Relaxed structures from a DFT study of a Ga vacancy near the interface of Al2O3 on Ga-terminated GaAs(001)

They can include metastable forms and reference structures, such as a clean host or a free molecule. Learned potentials proposed many of the starting structures, and made any amorphous part.

A periodic cell (Al56As48Ga55H2O95, charge +1), relaxed in r2SCAN:
256
Lattice="11.3358 0 0 0 11.3358 0 -0.0466 0.1965 31.2178" pbc="T T T"
Ga 8.678 8.674 0.17
Ga 2.585 8.793 0.236
Ga 8.171 2.709 0.27
O 1.741 4.056 0.273
Ga 5.802 5.456 0.345
Ga 0.141 11.218 0.334
Ga 5.272 0.439 0.492
Ga 2.872 2.869 0.996
As 9.834 4.252 1.389
As 1.282 7.111 1.484
As 7.08 7.225 1.498
As 4.12 10.016 1.716
As 9.914 10.01 1.77
As 1.359 1.288 1.936
As 6.98 1.408 1.887
As 4.394 4.375 1.993
Ga 8.472 5.688 2.915
Ga 11.232 2.917 2.994
Ga 2.719 5.794 3.04
Ga 5.633 8.565 3.013
Ga 11.325 8.483 3.07
Ga 8.456 11.327 3.217
Ga 2.801 11.293 3.314
Ga 5.715 2.877 3.373
As 9.867 1.506 4.519
As 1.361 4.286 4.456
As 9.862 7.075 4.455
As 4.182 7.188 4.471
As 7.154 4.373 4.575
As 1.356 9.87 4.62
As 7.016 9.899 4.571
As 4.241 1.381 4.688
Ga 11.281 0.049 5.926
Ga 2.749 2.849 5.933
Ga 11.274 5.677 5.876
Ga 5.646 5.792 5.876
Ga 8.469 8.485 5.941
Ga 8.486 2.886 5.975
Ga 2.858 8.554 6.011
Ga 5.628 11.244 6.117
As 4.259 4.297 7.285
As 1.337 7.159 7.338
As 1.381 1.406 7.395
As 7.051 1.464 7.379
As 9.934 4.268 7.362
As 7.043 7.111 7.385
As 9.881 9.96 7.351
As 4.272 9.749 7.611
Ga 2.537 5.444 8.473
Ga 8.481 5.667 8.72
Ga 11.268 2.822 8.785
Ga 5.638 2.893 8.783
Ga 11.27 8.558 8.823
Ga 2.837 11.326 8.816
Ga 8.446 11.356 8.768
Ga 5.628 8.13 9.172
As 4.191 1.503 10.183
As 9.826 1.456 10.215
As 1.332 4.301 10.182
As 7.017 4.362 10.174
As 9.791 7.182 10.176
As 7.016 9.958 10.173
As 1.337 10.011 10.308
Ga 5.627 6.197 11.168
Ga 11.274 5.821 11.521
Ga 5.633 0.075 11.552
Ga 8.384 2.897 11.613
Ga 2.819 2.975 11.588
As 2.826 8.512 11.627
Ga 8.451 8.673 11.646
Ga 11.27 0.164 11.721
As 4.22 4.598 12.729
As 9.885 4.36 12.906
As 1.381 1.631 13.049
As 6.945 7.311 12.984
As 4.178 10.088 13.045
As 6.945 1.495 13.076
As 1.264 7.222 13.079
As 9.859 10.05 13.086
Ga 8.445 5.814 14.193
Ga 5.465 3.106 14.272
Ga 11.261 3.054 14.447
Ga 2.816 5.754 14.373
Ga 2.835 0.254 14.454
Ga 8.388 11.383 14.509
Ga 5.514 8.622 14.577
Ga 11.253 8.683 14.556
As 6.98 4.497 15.541
As 9.855 1.549 15.79
As 9.798 7.082 15.802
As 1.577 10.026 15.787
As 4.122 1.766 15.915
As 1.373 4.392 15.914
As 3.973 7.23 15.883
As 7.036 10.002 16.062
Ga 8.201 2.952 16.87
Ga 0.205 0.249 16.97
Ga 5.599 5.857 17.02
Ga 5.783 0.475 17.19
Ga 0.156 6.027 17.305
Ga 8.178 8.058 17.336
Ga 2.373 2.774 17.583
Ga 2.619 8.635 17.707
O 6.978 1.832 17.854
O 6.642 7.191 17.932
O 0.873 7.735 17.884
H 5.026 4.775 17.996
O 1.286 1.285 18.169
O 8.687 3.749 18.432
O 11.154 10.455 18.414
O 4.298 8.436 18.62
O 4.759 11.303 18.652
O 9.398 8.048 18.845
Al 11.072 8.748 18.805
O 11.248 5.115 18.892
O 2.822 3.929 18.977
O 2.31 10.017 19.208
Al 7.529 2.466 19.481
Al 5.799 7.645 19.529
Al 1.108 11.331 19.55
Al 10.019 3.907 19.654
Al 4.023 9.787 19.781
Al 5.19 0.837 20.088
O 6.375 3.811 20.061
Al 4.372 4.084 20.077
Al 1.372 4.788 20.112
O 4.893 6.082 20.193
O 6.905 0.793 20.29
O 9.129 2.329 20.268
O 0.333 3.203 20.326
O 1.867 6.639 20.264
O 7.323 6.934 20.386
O 6.059 9.345 20.399
Al 8.861 7.717 20.577
O 11.292 8.628 20.577
O 4.337 2.275 20.688
O 9.039 4.935 20.846
Al 7.229 5.221 20.797
O 10.888 11.309 20.762
O 1.848 0.92 20.985
Al 3.449 6.725 21.031
O 3.837 8.473 21.144
O 8.719 9.396 21.106
Al 7.315 10.536 21.184
O 4.271 11.056 21.159
Al 9.728 1.16 21.335
O 3.056 4.684 21.261
Al 0.559 7.106 21.399
O 0.297 5.323 21.633
Al 10.386 9.835 21.59
Al 0.889 2.246 21.653
Al 3.376 1.22 21.82
O 9.871 7.157 22.043
O 8.556 0.275 22.209
Al 5.014 9.294 22.249
Al 9.983 5.28 22.385
O 6.749 5.224 22.513
O 10.758 1.88 22.6
O 2.162 2.757 22.807
O 6.46 10.352 22.824
O 3.537 6.578 22.901
Al 2.966 4.501 23.022
O 1.041 7.703 23.01
O 6.033 7.889 23.018
O 6.665 2.122 23.254
O 9.011 3.87 23.302
Al 5.38 6.204 23.315
O 10.742 9.711 23.32
O 3.978 0.863 23.453
Al 7.22 3.809 23.498
O 4.618 4.39 23.603
O 3.716 9.421 23.595
Al 7.654 0.359 23.746
Al 10.639 7.632 23.824
Al 2.635 7.937 23.795
Al 9.834 2.474 23.995
O 10.631 5.835 24.02
Al 7.139 8.862 24.081
O 1.481 0.701 24.276
Al 5.331 1.626 24.27
Al 0.371 10.681 24.474
Al 3.071 10.908 24.455
Al 1.534 2.582 24.612
O 2.024 4.452 24.556
O 8.242 10.198 24.555
O 8.764 7.816 24.679
O 8.758 1.404 24.833
O 11.154 3.096 24.952
O 1.754 9.696 25.014
O 5.29 6.296 25.07
O 6.418 0.505 25.208
O 6.805 4.217 25.15
Al 4.993 4.464 25.393
Al 10.867 4.815 25.396
O 4.669 2.657 25.509
O 2.32 7.19 25.468
Al 9.469 9.391 25.508
O 11.01 8.177 25.57
O 6.11 8.958 25.613
O 10.601 10.783 25.83
O 3.981 11.401 25.936
Al 2.243 5.468 26.018
Al 1.326 8.468 26.232
O 9.387 5.129 26.331
Al 5.85 7.337 26.34
Al 7.79 1.155 26.416
O 2.025 2.31 26.376
Al 5.642 10.525 26.363
Al 8.96 7.096 26.503
Al 3.702 1.737 26.604
O 3.754 4.871 26.649
Al 7.596 4.57 26.704
O 0.622 5.24 26.739
O 7.335 6.503 26.812
O 7.926 2.784 27.043
O 8.87 8.908 27.102
O 4.62 7.223 27.596
Al 10.54 11.084 27.56
O 6.674 11.49 27.614
O 9.071 0.675 27.806
Al 0.867 2.293 27.779
O 6.06 4.523 27.809
O 2.087 9.009 27.757
O 4.827 9.832 27.84
O 0.704 0.548 28.029
O 10.68 3.155 27.992
O 9.947 6.91 27.998
Al 10.411 5.168 28.101
O 4.352 1.676 28.22
Al 4.519 5.527 28.272
Al 9.018 2.653 28.434
Al 3.748 8.532 28.389
O 11.009 9.694 28.516
O 8.644 4.506 28.769
Al 9.661 8.539 28.767
Al 4.845 11.31 28.762
Al 1.429 10.343 28.921
O 1.861 2.819 29.135
O 3.06 5.346 29.15
Al 7.701 11.441 29.216
Al 6.964 4.844 29.301
O 3.031 11.276 29.296
Al 3.143 1.702 29.54
O 0.116 5.332 29.589
O 8.432 9.825 29.727
Al 1.726 4.553 29.812
O 5.699 6.017 29.757
O 8.296 1.831 29.884
O 3.523 8.458 30.07
O 6.016 11.434 30.086
H 10.773 0.934 30.436
O 9.798 7.706 30.478
O 1.183 10.115 30.712
O 6.911 4.188 30.935
O 3.948 1.943 31.068
Ga 10.867 6.239 31.14

A periodic cell (Al56As48Ga55H2O95, charge +1), relaxed in r2SCAN:
256
Lattice="11.3358 0 0 0 11.3358 0 -0.0466 0.1965 31.2178" pbc="T T T"
Ga 8.663 8.702 0.16
Ga 2.568 8.824 0.242
Ga 8.156 2.743 0.263
O 1.72 4.088 0.26
Ga 5.789 5.506 0.323
Ga 0.122 11.262 0.32
Ga 5.257 0.472 0.491
Ga 2.852 2.901 0.984
As 9.807 4.305 1.383
As 1.25 7.155 1.481
As 7.062 7.273 1.484
As 4.095 10.06 1.717
As 9.879 10.068 1.747
As 1.322 1.344 1.928
As 6.945 1.467 1.877
As 4.361 4.439 1.95
Ga 8.454 5.753 2.916
Ga 11.213 2.996 2.986
Ga 2.688 5.837 3.028
Ga 5.614 8.61 2.998
Ga 11.29 8.549 3.052
Ga 8.418 0.05 3.195
Ga 5.69 2.974 3.334
Ga 2.769 11.351 3.302
As 4.181 7.206 4.439
As 9.806 1.601 4.473
As 1.319 4.368 4.471
As 9.838 7.143 4.454
As 4.187 1.52 4.622
As 7.124 4.445 4.571
As 1.312 9.93 4.593
As 6.977 9.967 4.556
Ga 11.209 0.151 5.848
Ga 5.592 5.801 5.907
Ga 11.264 5.792 5.919
Ga 2.815 8.548 5.927
Ga 8.438 8.546 5.926
Ga 5.581 0.083 6.005
Ga 2.727 2.953 5.954
Ga 8.456 2.973 5.977
As 1.296 1.487 7.326
As 9.864 10.039 7.288
As 7.018 1.531 7.367
As 4.179 4.38 7.352
As 9.876 4.378 7.378
As 1.369 7.214 7.361
As 6.992 7.182 7.389
As 4.129 9.987 7.392
Ga 8.437 0.065 8.711
Ga 11.286 2.939 8.741
Ga 0.318 9.04 8.703
Ga 2.316 11.037 8.733
Ga 5.509 2.861 8.774
Ga 2.756 5.791 8.764
Ga 8.503 5.83 8.789
Ga 5.583 8.626 8.792
As 3.999 1.31 10.074
As 9.844 1.497 10.15
As 1.371 4.338 10.145
As 10.029 7.376 10.066
As 7.009 4.337 10.17
As 7.048 10.022 10.165
As 4.18 7.192 10.276
Ga 5.576 0.086 11.511
Ga 2.78 2.873 11.489
Ga 11.306 5.832 11.469
Ga 8.48 8.579 11.53
Ga 8.386 2.888 11.614
As 2.695 8.682 11.636
Ga 5.651 5.753 11.656
Ga 11.051 0.337 11.878
As 4.17 4.281 12.92
As 9.936 4.335 12.877
As 7.05 7.242 13.021
As 6.977 1.417 13.06
As 1.434 1.542 13.053
As 1.405 7.086 13.066
As 9.883 9.925 13.051
As 4.312 9.963 13.059
Ga 8.524 5.741 14.23
Ga 2.906 0.113 14.439
Ga 5.517 2.914 14.388
Ga 11.284 3.005 14.436
Ga 2.86 5.635 14.458
Ga 0.027 8.579 14.512
Ga 8.426 11.306 14.495
Ga 5.607 8.529 14.62
As 7.014 4.428 15.548
As 9.881 1.489 15.777
As 9.867 7.029 15.807
As 1.602 9.96 15.795
As 4.026 7.158 15.905
As 4.139 1.621 15.967
As 1.388 4.303 15.953
As 7.105 9.933 16.092
Ga 8.235 2.892 16.88
Ga 0.227 0.189 16.973
Ga 5.65 5.786 17.044
Ga 5.832 0.39 17.227
Ga 0.187 5.973 17.324
Ga 8.233 7.997 17.348
Ga 2.392 2.702 17.613
Ga 2.648 8.589 17.723
O 7.011 1.775 17.866
O 6.684 7.139 17.939
O 0.914 7.681 17.897
H 5.072 4.702 18.017
O 1.297 1.226 18.181
O 8.721 3.697 18.437
O 11.178 10.397 18.417
O 4.329 8.397 18.621
O 4.795 11.241 18.684
Al 11.109 8.694 18.817
O 11.27 5.078 18.913
O 9.44 7.983 18.858
O 2.847 3.877 18.986
O 2.337 9.975 19.214
Al 7.553 2.423 19.493
Al 5.828 7.608 19.534
Al 1.125 11.281 19.563
Al 10.041 3.868 19.669
Al 4.055 9.749 19.787
Al 5.214 0.794 20.113
O 6.401 3.771 20.07
Al 4.396 4.044 20.083
Al 1.394 4.75 20.131
O 4.915 6.046 20.192
O 6.929 0.757 20.303
O 9.147 2.298 20.29
O 0.355 3.163 20.337
O 1.887 6.602 20.276
O 7.344 6.898 20.395
O 6.085 9.308 20.4
Al 8.884 7.676 20.585
O -0.009 8.598 20.588
O 4.358 2.234 20.697
Al 7.249 5.185 20.806
O 10.904 11.275 20.763
O 9.06 4.905 20.851
O 1.866 0.878 20.995
Al 3.473 6.69 21.036
O 3.861 8.438 21.147
O 8.744 9.359 21.101
Al 7.338 10.495 21.192
O 4.29 11.015 21.18
Al 9.746 1.123 21.348
O 3.081 4.65 21.265
Al 0.581 7.071 21.413
O 0.32 5.286 21.649
Al 10.408 9.799 21.593
Al 0.907 2.204 21.665
Al 3.392 1.185 21.831
O 9.896 7.127 22.045
O 8.573 0.237 22.216
Al 5.023 9.269 22.26
Al 10.002 5.251 22.394
O 6.764 5.199 22.518
O 10.775 1.844 22.612
O 2.179 2.73 22.811
O 6.474 10.322 22.827
O 3.549 6.55 22.905
Al 2.983 4.477 23.028
O 1.056 7.676 23.021
O 6.045 7.865 23.027
O 6.677 2.101 23.256
O 9.026 3.845 23.305
Al 5.395 6.178 23.324
O 10.758 9.687 23.323
O 3.994 0.837 23.462
Al 7.234 3.786 23.506
O 4.633 4.368 23.61
O 3.725 9.396 23.602
Al 7.664 0.339 23.751
Al 10.653 7.612 23.834
Al 2.649 7.909 23.803
Al 9.847 2.449 24.001
O 10.641 5.815 24.025
Al 7.147 8.845 24.089
O 1.494 0.684 24.278
Al 5.342 1.609 24.277
Al 0.382 10.664 24.477
Al 3.082 10.886 24.465
Al 1.545 2.566 24.615
O 2.033 4.434 24.555
O 8.252 10.18 24.557
O 8.775 7.8 24.68
O 8.764 1.387 24.836
O 11.163 3.078 24.958
O 1.764 9.682 25.022
O 5.294 6.28 25.077
O 6.427 0.487 25.209
O 6.816 4.207 25.152
Al 5.004 4.447 25.404
Al 10.869 4.797 25.403
O 4.681 2.64 25.515
O 2.325 7.175 25.474
Al 9.481 9.379 25.508
O 11.019 8.166 25.574
O 6.113 8.949 25.618
O 10.607 10.775 25.828
O 3.989 11.387 25.944
Al 2.245 5.452 26.019
Al 1.334 8.456 26.24
O 9.388 5.125 26.331
Al 5.848 7.329 26.343
Al 7.793 1.147 26.419
O 2.031 2.3 26.377
Al 5.65 10.515 26.376
Al 8.958 7.09 26.504
Al 3.707 1.725 26.607
O 3.754 4.854 26.649
Al 7.601 4.564 26.71
O 0.626 5.226 26.74
O 7.334 6.498 26.817
O 7.925 2.779 27.039
O 8.868 8.905 27.097
O 4.606 7.226 27.586
Al 10.541 11.088 27.557
O 6.679 11.489 27.615
O 9.075 0.683 27.806
Al 0.864 2.298 27.775
O 6.051 4.521 27.8
O 2.086 9.009 27.763
O 4.832 9.828 27.855
O 0.702 0.553 28.025
O 10.675 3.16 27.991
O 9.944 6.912 27.998
Al 10.401 5.169 28.102
O 4.351 1.675 28.223
Al 4.509 5.529 28.263
Al 9.014 2.651 28.431
Al 3.745 8.529 28.4
O 11.007 9.696 28.512
O 8.632 4.51 28.753
Al 9.655 8.544 28.763
Al 4.83 11.308 28.775
Al 1.422 10.349 28.923
O 1.857 2.835 29.127
O 3.043 5.37 29.133
Al 7.69 11.454 29.22
Al 6.955 4.861 29.29
O 3.022 11.284 29.296
Al 3.133 1.714 29.535
O 0.101 5.346 29.584
O 5.691 6.042 29.73
O 8.423 9.84 29.713
Al 1.713 4.572 29.8
O 8.283 1.846 29.882
O 3.511 8.477 30.081
O 6.007 11.448 30.091
H 10.77 0.968 30.403
O 9.785 7.729 30.472
O 1.167 10.148 30.713
O 6.9 4.226 30.927
O 3.928 1.966 31.063
Ga 10.855 6.263 31.135

A periodic cell (Al56As48Ga55H2O95, charge +1), relaxed in r2SCAN:
256
Lattice="11.3358 0 0 0 11.3358 0 -0.0466 0.1965 31.2178" pbc="T T T"
Ga 8.159 2.745 0.248
Ga 8.66 8.7 0.152
Ga 2.573 8.822 0.226
O 1.714 4.083 0.266
Ga 5.789 5.508 0.309
Ga 0.128 11.256 0.301
Ga 5.266 0.472 0.484
Ga 2.86 2.903 0.98
As 9.812 4.294 1.366
As 1.256 7.154 1.46
As 7.059 7.269 1.474
As 4.1 10.059 1.697
As 9.892 10.06 1.729
As 1.333 1.33 1.907
As 6.962 1.464 1.866
As 4.366 4.448 1.942
Ga 8.46 5.744 2.89
Ga 11.219 2.973 2.962
Ga 2.689 5.848 3.015
Ga 11.294 8.536 3.033
Ga 5.609 8.609 2.986
Ga 8.447 0.048 3.176
Ga 5.7 2.971 3.309
Ga 2.784 11.349 3.285
As 1.318 4.357 4.427
As 9.85 7.12 4.425
As 4.158 7.233 4.441
As 9.842 1.571 4.481
As 7.139 4.433 4.545
As 7.001 9.964 4.514
As 4.205 1.516 4.596
As 1.323 9.921 4.565
Ga 11.254 0.102 5.876
Ga 2.732 2.962 5.907
Ga 5.589 5.808 5.858
Ga 11.269 5.755 5.892
Ga 8.45 8.536 5.881
Ga 5.622 0.077 5.961
Ga 8.483 2.963 5.954
Ga 2.779 8.572 5.966
As 1.325 1.51 7.307
As 7.049 1.533 7.335
As 4.18 4.393 7.287
As 1.344 7.153 7.343
As 7.01 7.163 7.32
As 9.868 9.991 7.283
As 9.881 4.354 7.372
As 4.191 10.009 7.352
Ga 8.469 0.069 8.695
Ga 5.58 2.959 8.697
Ga 2.697 11.375 8.746
Ga 11.3 2.928 8.769
Ga 2.807 5.809 8.787
Ga 8.441 5.784 8.762
Ga 5.555 8.536 8.762
Ga 11.313 8.629 8.782
As 4.125 1.556 10.068
As 1.364 4.359 10.145
As 7.082 9.961 10.075
As 9.914 1.408 10.165
As 6.942 4.393 10.171
As 9.86 7.189 10.167
As 4.082 7.297 10.235
As 1.453 9.917 10.241
Ga 5.617 0.099 11.258
Ga 8.602 3.064 11.368
Ga 2.749 2.947 11.563
Ga 0.026 5.839 11.597
Ga 8.461 8.607 11.603
Ga 5.517 5.88 11.658
Ga 0.034 11.348 11.691
As 9.909 4.328 12.926
As 1.482 7.276 12.867
As 1.405 1.54 13.044
As 4.128 4.36 12.968
As 6.989 7.284 13.039
As 9.889 9.956 13.066
As 6.612 1.077 13.373
As 4.815 10.6 13.37
Ga 8.476 5.768 14.245
Ga 11.296 2.98 14.446
Ga 2.683 5.781 14.384
Ga 0.041 8.488 14.427
Ga 2.91 0.287 14.547
Ga 5.396 2.961 14.501
Ga 8.458 11.22 14.607
Ga 5.681 8.652 14.701
As 6.992 4.426 15.558
As 1.614 9.952 15.728
As 9.882 1.489 15.789
As 9.843 7.033 15.815
As 4.008 7.232 15.826
As 1.369 4.323 15.953
As 4.086 1.722 16.145
As 7.176 9.917 16.254
Ga 8.233 2.895 16.896
Ga 0.24 0.164 16.966
Ga 5.596 5.827 17.015
Ga 5.827 0.399 17.269
Ga 0.163 5.969 17.322
Ga 8.236 7.936 17.404
Ga 2.33 2.738 17.662
Ga 2.653 8.599 17.693
O 7.014 1.782 17.884
O 0.919 7.676 17.887
H 4.952 4.768 17.97
O 6.66 7.105 17.965
O 1.255 1.229 18.2
O 8.708 3.711 18.448
O 11.172 10.377 18.405
O 4.317 8.395 18.636
O 4.779 11.236 18.713
Al 11.121 8.676 18.824
O 11.251 5.092 18.927
O 9.457 7.941 18.891
O 2.799 3.908 19.031
O 2.321 9.979 19.213
Al 7.532 2.434 19.51
Al 5.804 7.609 19.546
Al 1.104 11.279 19.565
Al 10.022 3.886 19.681
Al 4.03 9.749 19.797
Al 5.193 0.794 20.139
O 6.373 3.781 20.068
Al 4.369 4.052 20.109
Al 1.372 4.764 20.138
O 4.903 6.043 20.214
O 6.909 0.764 20.318
O 9.121 2.321 20.314
O 0.33 3.173 20.349
O 1.875 6.608 20.291
O 7.323 6.914 20.413
O 6.065 9.312 20.421
Al 8.875 7.666 20.605
O -0.004 8.609 20.6
O 4.335 2.238 20.713
Al 7.22 5.198 20.807
O 10.88 11.28 20.75
O 9.038 4.929 20.859
O 1.844 0.879 21.005
Al 3.458 6.689 21.054
O 8.732 9.357 21.102
O 3.842 8.438 21.16
Al 7.327 10.494 21.196
O 4.267 11.014 21.201
Al 9.731 1.129 21.348
O 3.071 4.665 21.294
Al 0.573 7.08 21.425
Al 10.395 9.805 21.591
Al 0.891 2.211 21.668
O 0.304 5.294 21.658
Al 3.367 1.188 21.846
O 9.89 7.137 22.062
O 8.566 0.234 22.217
Al 5.013 9.274 22.261
Al 9.988 5.259 22.401
O 6.748 5.2 22.523
O 10.765 1.837 22.618
O 2.165 2.731 22.819
O 6.467 10.326 22.836
O 3.543 6.557 22.926
Al 2.973 4.48 23.047
O 1.049 7.679 23.035
O 6.035 7.868 23.034
O 6.671 2.104 23.255
O 9.021 3.849 23.307
Al 5.386 6.183 23.334
O 10.749 9.693 23.323
O 3.982 0.847 23.476
Al 7.229 3.789 23.504
O 4.623 4.368 23.627
O 3.721 9.401 23.614
Al 7.656 0.34 23.75
Al 10.646 7.615 23.839
Al 2.644 7.917 23.813
Al 9.84 2.451 24.002
O 10.633 5.818 24.034
Al 7.139 8.85 24.089
O 1.488 0.684 24.286
Al 5.337 1.618 24.278
Al 0.375 10.665 24.476
Al 3.076 10.889 24.474
Al 1.536 2.561 24.62
O 2.017 4.435 24.566
O 8.244 10.184 24.563
O 8.77 7.803 24.683
O 8.755 1.389 24.836
O 11.155 3.075 24.963
O 1.756 9.683 25.027
O 5.297 6.278 25.087
O 6.418 0.491 25.209
O 6.816 4.207 25.152
Al 5.005 4.449 25.415
Al 10.871 4.795 25.404
O 4.686 2.642 25.527
O 2.32 7.177 25.485
Al 9.473 9.383 25.509
O 11.011 8.167 25.581
O 6.112 8.95 25.622
O 10.601 10.778 25.827
Al 2.241 5.455 26.025
O 3.982 11.386 25.955
Al 1.326 8.457 26.245
O 9.391 5.123 26.334
Al 5.853 7.331 26.347
Al 7.787 1.151 26.416
O 2.031 2.301 26.38
Al 5.646 10.517 26.373
Al 8.963 7.092 26.502
Al 3.706 1.727 26.611
Al 7.604 4.566 26.704
O 3.749 4.855 26.656
O 0.623 5.225 26.747
O 7.339 6.498 26.821
O 7.926 2.781 27.04
O 8.865 8.906 27.1
O 4.606 7.225 27.587
Al 10.539 11.089 27.555
O 6.675 11.493 27.614
O 9.072 0.682 27.806
Al 0.866 2.297 27.778
O 6.052 4.522 27.796
O 2.089 9.01 27.765
O 4.836 9.828 27.855
O 0.703 0.552 28.022
O 10.678 3.157 27.993
O 9.949 6.912 27.996
Al 10.406 5.169 28.097
O 4.355 1.68 28.226
Al 4.512 5.529 28.263
Al 9.017 2.652 28.428
Al 3.749 8.531 28.397
O 11.008 9.696 28.507
O 8.638 4.509 28.759
Al 9.656 8.544 28.758
Al 4.838 11.312 28.768
Al 1.426 10.352 28.912
O 1.858 2.831 29.132
O 3.06 5.357 29.155
Al 7.695 11.454 29.213
Al 6.96 4.864 29.282
O 3.028 11.286 29.295
Al 3.14 1.714 29.536
O 0.109 5.346 29.58
O 5.704 6.051 29.721
O 8.424 9.841 29.71
Al 1.717 4.567 29.804
O 8.287 1.846 29.879
O 3.526 8.466 30.078
O 6.013 11.448 30.087
H 10.77 0.965 30.392
O 9.783 7.725 30.468
O 1.171 10.141 30.7
O 6.895 4.223 30.919
O 3.94 1.971 31.062
Ga 10.858 6.262 31.124
